## amorphous In-Ga-Zn oxide (In:Ga:Zn = 2:3:1), O atom (bonded to 2 In and 1 Ga; 3.29 Å from the defect) at an O vacancy (charge 0; the missing O was bonded to 1 In and 2 Ga; nearest metals Ga at 1.6 Å, In at 1.7 Å, Ga at 2.8 Å, Ga at 3.2 Å and Ga at 3.6 Å)
DFT (r2SCAN) results
remark: not checked against measurements; a learned potential made the glass; includes a lasting rearrangement of the glass; with the core hole its sign may differ
initial-state O 1s binding-energy shift (relative to its element's mean in the defect-free film): -0.08 eV
initial-state O 1s binding-energy shift (relative to the same atom without the defect): -0.15 eV

## amorphous In-Ga oxide (In:Ga = 1:2), O atom (bonded to 3 In and 1 Ga; 3.88 Å from the defect) at interstitial H (charge -1; as a hydroxyl; nearest metals Ga at 2.4 Å, Ga at 2.6 Å, In at 2.7 Å, Ga at 2.9 Å and In at 2.9 Å)
DFT (r2SCAN) results
remark: not checked against measurements; a learned potential made the glass; metals trap two of the electrons, and in HSE06 such forms are almost never as stable as charge +1; includes a lasting rearrangement of the glass; without the cell's charged background, about 0.2 eV higher per unit of positive charge; with the core hole its sign may differ
initial-state O 1s binding-energy shift (relative to its element's mean in the defect-free film): 0.29 eV
initial-state O 1s binding-energy shift (relative to the same atom without the defect): -0.02 eV

## amorphous oxide with a metal composition of In:Ga:Zn = 1:3:6, O atom (bonded to 4 Zn; 3.35 Å from the defect) at an O vacancy holding one H (charge +1; as H on metal; the missing O was bonded to 1 Ga and 2 Zn; nearest metals Zn at 1.8 Å, Ga at 1.8 Å, Ga at 2.8 Å, Zn at 2.9 Å and Zn at 3.4 Å)
DFT (r2SCAN) results
remark: not checked against measurements; a learned potential made the glass; without the cell's charged background, about 0.2 eV higher per unit of positive charge; with the core hole its sign may differ
initial-state O 1s binding-energy shift (relative to its element's mean in the defect-free film): 0.06 eV
initial-state O 1s binding-energy shift (relative to the same atom without the defect): -0.01 eV

## amorphous oxide of Ga and Zn in the atomic ratio 2:1, O atom (bonded to 3 Ga; 3.29 Å from the defect) at an O vacancy (charge +2; the missing O was bonded to 2 Ga and 1 Zn; nearest metals Ga at 1.9 Å, Ga at 2.1 Å, Zn at 2.5 Å, Ga at 3.4 Å and Ga at 3.5 Å)
DFT (r2SCAN) results
remark: not checked against measurements; a learned potential made the glass; without the cell's charged background, about 0.2 eV higher per unit of positive charge; with the core hole its sign may differ
initial-state O 1s binding-energy shift (relative to its element's mean in the defect-free film): 0.45 eV
initial-state O 1s binding-energy shift (relative to the same atom without the defect): 0.09 eV

## amorphous oxide with a metal composition of In:Ga:Zn = 1:4:1, O atom (bonded to 1 In, 1 Ga and 1 Zn; 3.26 Å from the defect) at an O vacancy holding two H (charge +2; as one H on metal and a hydroxyl; the missing O was bonded to 1 In, 1 Ga and 1 Zn; nearest metals Ga at 2.1 Å, Zn at 2.2 Å, In at 2.7 Å, Ga at 2.8 Å and Zn at 3.1 Å)
DFT (r2SCAN) results
remark: not checked against measurements; a learned potential made the glass; without the cell's charged background, about 0.2 eV higher per unit of positive charge; with the core hole its sign may differ
initial-state O 1s binding-energy shift (relative to its element's mean in the defect-free film): -0.17 eV
initial-state O 1s binding-energy shift (relative to the same atom without the defect): 0.10 eV

## amorphous Ga-Zn oxide (Ga:Zn = 1:5), O atom (bonded to 4 Zn; 3.07 Å from the defect) (the lower in shift of 2 such) at interstitial H (charge -1; as H on metal; nearest metals Zn at 1.6 Å, Zn at 1.7 Å, Zn at 2.8 Å, Zn at 3.1 Å and Zn at 3.2 Å)
DFT (r2SCAN) results
remark: not checked against measurements; a learned potential made the glass; usually not the lowest form at this charge; includes a lasting rearrangement of the glass; without the cell's charged background, about 0.2 eV higher per unit of positive charge; with the core hole its sign may differ
initial-state O 1s binding-energy shift (relative to its element's mean in the defect-free film): -0.27 eV
initial-state O 1s binding-energy shift (relative to the same atom without the defect): -0.03 eV

## amorphous Ga-Zn oxide (Ga:Zn = 1:1), O atom (bonded to 1 Ga and 2 Zn; to 1 Ga and 3 Zn without the defect; 2.62 Å from the defect) at an O vacancy (charge +2; the missing O was bonded to 4 Zn; nearest metals Zn at 2.3 Å, Zn at 2.5 Å, Zn at 2.7 Å, Zn at 2.7 Å and Ga at 3.3 Å)
DFT (r2SCAN) results
remark: not checked against measurements; a learned potential made the glass; without the cell's charged background, about 0.2 eV higher per unit of positive charge; with the core hole its sign may differ
initial-state O 1s binding-energy shift (relative to its element's mean in the defect-free film): 0.09 eV
initial-state O 1s binding-energy shift (relative to the same atom without the defect): -0.08 eV

## amorphous In-Ga-Zn oxide (In:Ga:Zn = 2:1:2), O atom (bonded to 1 In, 1 Ga and 1 Zn; 3.14 Å from the defect) at interstitial H (charge -1; as H on metal; nearest metals In at 1.8 Å, In at 2.2 Å, Ga at 2.7 Å, Zn at 2.8 Å and Ga at 2.9 Å)
DFT (r2SCAN) results
remark: not checked against measurements; a learned potential made the glass; usually not the lowest form at this charge; without the cell's charged background, about 0.2 eV higher per unit of positive charge; with the core hole its sign may differ
initial-state O 1s binding-energy shift (relative to its element's mean in the defect-free film): -0.26 eV
initial-state O 1s binding-energy shift (relative to the same atom without the defect): -0.20 eV

## amorphous oxide of In and Ga in the atomic ratio 3:1, O atom (bonded to 3 In and 1 Ga; 3.03 Å from the defect) at an O vacancy holding two H (charge 0; as two H on metals; the missing O was bonded to 4 In; nearest metals In at 2.2 Å, In at 2.2 Å, In at 2.2 Å, In at 2.4 Å and In at 3.7 Å)
DFT (r2SCAN) results
remark: not checked against measurements; a learned potential made the glass; with the core hole its sign may differ
initial-state O 1s binding-energy shift (relative to its element's mean in the defect-free film): 0.40 eV
initial-state O 1s binding-energy shift (relative to the same atom without the defect): -0.04 eV

## amorphous oxide with a metal composition of In:Ga:Zn = 3:1:2, O atom (bonded to 2 In and 2 Zn; 3.05 Å from the defect) at an O vacancy holding one H (charge +1; as H on metal; the missing O was bonded to 1 In and 2 Zn; nearest metals Zn at 1.9 Å, Zn at 2.0 Å, In at 2.1 Å, In at 3.3 Å and Ga at 3.4 Å)
DFT (r2SCAN) results
remark: not checked against measurements; a learned potential made the glass; without the cell's charged background, about 0.2 eV higher per unit of positive charge; with the core hole its sign may differ
initial-state O 1s binding-energy shift (relative to its element's mean in the defect-free film): 0.10 eV
initial-state O 1s binding-energy shift (relative to the same atom without the defect): 0.13 eV

## amorphous oxide of In and Ga in the atomic ratio 2:1, O atom (bonded to 2 In and 1 Ga; 2.32 Å from the defect) at interstitial H (charge +1; as a hydroxyl; nearest metals In at 2.4 Å, In at 2.4 Å, In at 3.0 Å, Ga at 3.1 Å and Ga at 3.1 Å)
DFT (r2SCAN) results
remark: not checked against measurements; a learned potential made the glass; without the cell's charged background, about 0.2 eV higher per unit of positive charge; with the core hole its sign may differ
initial-state O 1s binding-energy shift (relative to its element's mean in the defect-free film): -0.82 eV
initial-state O 1s binding-energy shift (relative to the same atom without the defect): -0.12 eV

## amorphous oxide with a metal composition of In:Ga:Zn = 1:1:2, O atom (bonded to 2 Ga and 1 Zn; 2.64 Å from the defect) at interstitial H (charge -1; as a hydroxyl; nearest metals Zn at 2.4 Å, Zn at 2.5 Å, Zn at 2.5 Å, Ga at 2.5 Å and Zn at 2.9 Å)
DFT (r2SCAN) results
remark: not checked against measurements; a learned potential made the glass; it may ionize in a larger cell; metals trap two of the electrons, and in HSE06 such forms are almost never as stable as charge +1; without the cell's charged background, about 0.2 eV higher per unit of positive charge; with the core hole its sign may differ
initial-state O 1s binding-energy shift (relative to its element's mean in the defect-free film): 0.04 eV
initial-state O 1s binding-energy shift (relative to the same atom without the defect): 0.00 eV

## amorphous oxide of In and Zn in the atomic ratio 1:1, O atom (of a hydroxyl; neighbours In at 2.08 Å (which has 5 O), In at 2.32 Å (6 O), In at 2.39 Å (6 O); H at 1.013 Å; 1.01 Å from the defect) at interstitial H (charge +1; as a hydroxyl; nearest metals Zn at 2.5 Å, In at 2.6 Å, In at 2.6 Å, In at 2.7 Å and In at 3.1 Å)
DFT (r2SCAN) results
remark: not checked against measurements; a learned potential made the glass; includes a lasting rearrangement of the glass; without the cell's charged background, about 0.2 eV higher per unit of positive charge; with the core hole its sign may differ
initial-state O 1s binding-energy shift (relative to its element's mean in the defect-free film): 0.76 eV
initial-state O 1s binding-energy shift (relative to the same atom without the defect): 0.77 eV

## amorphous In-Ga oxide (In:Ga = 1:5), O atom (bonded to 1 In and 2 Ga; 3.22 Å from the defect) at interstitial H (charge +1; as a hydroxyl; nearest metals Ga at 2.4 Å, In at 2.6 Å, Ga at 2.7 Å, Ga at 2.9 Å and Ga at 3.0 Å)
DFT (r2SCAN) results
remark: not checked against measurements; a learned potential made the glass; without the cell's charged background, about 0.2 eV higher per unit of positive charge; with the core hole its sign may differ
initial-state O 1s binding-energy shift (relative to its element's mean in the defect-free film): -0.18 eV
initial-state O 1s binding-energy shift (relative to the same atom without the defect): 0.17 eV

## amorphous oxide with a metal composition of In:Ga:Zn = 3:2:1, O atom (bonded to 1 In, 1 Ga and 1 Zn; 3.94 Å from the defect) at an O vacancy holding one H (charge -1; as H on metal; the missing O was bonded to 1 In, 1 Ga and 1 Zn; nearest metals Zn at 1.9 Å, Ga at 1.9 Å, In at 2.2 Å, Ga at 3.2 Å and In at 3.7 Å)
DFT (r2SCAN) results
remark: not checked against measurements; a learned potential made the glass; metals trap two of the electrons, and in HSE06 such forms are almost never as stable as charge +1; without the cell's charged background, about 0.2 eV higher per unit of positive charge; with the core hole its sign may differ
initial-state O 1s binding-energy shift (relative to its element's mean in the defect-free film): 0.20 eV
initial-state O 1s binding-energy shift (relative to the same atom without the defect): -0.20 eV

## amorphous oxide of In and Zn in the atomic ratio 1:3, O atom (bonded to 1 In and 3 Zn; 3.91 Å from the defect) at an O vacancy holding two H (charge +2; as one H on metal and a hydroxyl; the missing O was bonded to 4 Zn; nearest metals Zn at 1.9 Å, Zn at 1.9 Å, Zn at 2.1 Å, Zn at 3.2 Å and Zn at 3.4 Å)
DFT (r2SCAN) results
remark: not checked against measurements; a learned potential made the glass; without the cell's charged background, about 0.2 eV higher per unit of positive charge; with the core hole its sign may differ
initial-state O 1s binding-energy shift (relative to its element's mean in the defect-free film): -0.36 eV
initial-state O 1s binding-energy shift (relative to the same atom without the defect): -0.43 eV

## amorphous oxide of In and Ga in the atomic ratio 1:1, O atom (neighbours Ga at 1.94 Å (which has 5 O), Ga at 2.09 Å (6 O), In at 2.22 Å (5 O), In at 2.24 Å (6 O)), no defects, quench #5
DFT (r2SCAN) results
remark: not checked against measurements; a learned potential made the glass
initial-state O 1s binding-energy shift (relative to its element's mean in the defect-free film): 0.37 eV

## InGaZnO4 quenched into the amorphous state at 270 K ps⁻¹, O atom (bonded to 2 In and 2 Zn; 3.50 Å from the defect) at an O vacancy with one H 4.6 Å away (charge +1; as H on metal; the missing O was bonded to 1 In and 3 Zn; the metals nearest to the vacant site are Zn at 1.9 Å, Zn at 2.3 Å, In at 2.6 Å, Zn at 2.9 Å and Ga at 3.2 Å)
DFT (r2SCAN) results
remark: not checked against measurements; a learned potential made the glass; includes a lasting rearrangement of the glass; without the cell's charged background, about 0.2 eV higher per unit of positive charge; with the core hole its sign may differ
initial-state O 1s binding-energy shift (relative to its element's mean in the defect-free film): -0.81 eV
initial-state O 1s binding-energy shift (relative to the same atom without the defect): -0.28 eV

## amorphous oxide with a metal composition of In:Ga:Zn = 4:1:1, O atom (of a hydroxyl; neighbours Zn at 1.98 Å (which has 4 O), In at 2.17 Å (6 O); H at 0.968 Å; 0.97 Å from the defect) at interstitial H (charge -1; as a hydroxyl; nearest metals Zn at 2.4 Å, In at 2.7 Å, In at 3.1 Å, Ga at 3.1 Å and Ga at 3.2 Å)
DFT (r2SCAN) results
remark: not checked against measurements; a learned potential made the glass; it may ionize in a larger cell; metals trap two of the electrons, and in HSE06 such forms are almost never as stable as charge +1; includes a lasting rearrangement of the glass; without the cell's charged background, about 0.2 eV higher per unit of positive charge; with the core hole its sign may differ
initial-state O 1s binding-energy shift (relative to its element's mean in the defect-free film): 0.21 eV
initial-state O 1s binding-energy shift (relative to the same atom without the defect): 0.95 eV

## amorphous In-Zn oxide (In:Zn = 2:1), O atom (bonded to 3 In; 3.61 Å from the defect) at interstitial H (charge +1; as a hydroxyl; nearest metals Zn at 2.3 Å, In at 2.6 Å, In at 2.7 Å, In at 2.8 Å and In at 3.0 Å)
DFT (r2SCAN) results
remark: not checked against measurements; a learned potential made the glass; without the cell's charged background, about 0.2 eV higher per unit of positive charge; with the core hole its sign may differ
initial-state O 1s binding-energy shift (relative to its element's mean in the defect-free film): 0.21 eV
initial-state O 1s binding-energy shift (relative to the same atom without the defect): 0.13 eV

## amorphous In-Ga-Zn oxide (In:Ga:Zn = 1:3:2), O atom (bonded to 2 In and 2 Zn; 2.36 Å from the defect) at interstitial H (charge -1; as a hydroxyl; nearest metals Zn at 2.3 Å, Zn at 2.4 Å, Ga at 2.6 Å, In at 2.6 Å and In at 3.0 Å)
DFT (r2SCAN) results
remark: not checked against measurements; a learned potential made the glass; metals trap two of the electrons, and in HSE06 such forms are almost never as stable as charge +1; without the cell's charged background, about 0.2 eV higher per unit of positive charge; with the core hole its sign may differ
initial-state O 1s binding-energy shift (relative to its element's mean in the defect-free film): -0.61 eV
initial-state O 1s binding-energy shift (relative to the same atom without the defect): -0.09 eV

## amorphous oxide with a metal composition of In:Ga:Zn = 1:2:1, O atom (neighbours Ga at 1.85 Å (which has 4 O), Zn at 1.92 Å (4 O), In at 2.06 Å (4 O); 3.04 Å from the defect) at an O vacancy holding one H (charge +1; as H on metal; the missing O was bonded to 1 In, 1 Ga and 1 Zn; nearest metals Zn at 2.0 Å, Ga at 2.0 Å, In at 2.9 Å, Ga at 3.1 Å and Ga at 3.2 Å)
DFT (r2SCAN) results
remark: not checked against measurements; a learned potential made the glass; without the cell's charged background, about 0.2 eV higher per unit of positive charge; with the core hole its sign may differ
initial-state O 1s binding-energy shift (relative to its element's mean in the defect-free film): 0.61 eV
initial-state O 1s binding-energy shift (relative to the same atom without the defect): 0.36 eV

## amorphous oxide of Ga and Zn in the atomic ratio 5:1, O atom (bonded to 2 Ga and 1 Zn; 2.58 Å from the defect) at an O vacancy holding two H (charge +2; as one H on metal and a hydroxyl; the missing O was bonded to 3 Ga; nearest metals Ga at 1.8 Å, Ga at 2.0 Å, Ga at 2.2 Å, Ga at 3.1 Å and Zn at 3.6 Å)
DFT (r2SCAN) results
remark: not checked against measurements; a learned potential made the glass; without the cell's charged background, about 0.2 eV higher per unit of positive charge; with the core hole its sign may differ
initial-state O 1s binding-energy shift (relative to its element's mean in the defect-free film): 0.24 eV
initial-state O 1s binding-energy shift (relative to the same atom without the defect): 0.34 eV

## amorphous oxide of Ga and Zn in the atomic ratio 1:2, O atom (bonded to 1 Ga and 2 Zn; 2.79 Å from the defect) at an O vacancy holding one H (charge -1; as H on metal; the missing O was bonded to 1 Ga and 2 Zn; nearest metals Zn at 1.5 Å, Ga at 1.6 Å, Zn at 1.9 Å, Ga at 3.2 Å and Zn at 3.2 Å)
DFT (r2SCAN) results
remark: not checked against measurements; a learned potential made the glass; metals trap two of the electrons, and in HSE06 such forms are almost never as stable as charge +1; without the cell's charged background, about 0.2 eV higher per unit of positive charge; with the core hole its sign may differ
initial-state O 1s binding-energy shift (relative to its element's mean in the defect-free film): -0.79 eV
initial-state O 1s binding-energy shift (relative to the same atom without the defect): 0.01 eV